{"formula": "amorphous InGaZnO4 of low density (5.24 g/cm³)", "case": "In atom (with a share of the trapped electrons; neighbours O at 2.13, 2.17 and 2.20 Å; nearest metal Zn at 2.58 Å; 2.58 Å from the defect) at interstitial H (charge -1; as a hydroxyl; nearest metals Ga at 2.4 Å, Zn at 2.5 Å, Zn at 2.5 Å, In at 2.6 Å and In at 3.1 Å)", "xc": "LAK ΔSCF on r²SCAN geometries", "remark": "not checked against measurements; a learned potential made the glass; metals trap two of the electrons, and in HSE06 such forms are almost never as stable as charge +1; includes a lasting rearrangement of the glass; without the cell's charged background, about 0.2 eV higher per unit of positive charge", "In 3d core-level shift (CLS) from the mean In binding energy in the pristine film [eV]": -0.27}